InGa2AlO6 (C2/c)
functional: HSEsol
theoretical E<sub>gap</sub>: 3.94 eV